DFT results

CuCoRu2(11-20) slab (space group P-6m2, hexagonal), d_slab = 3.9 Å by HSEsol -> magnetic moment per atom 1.21 μB/atom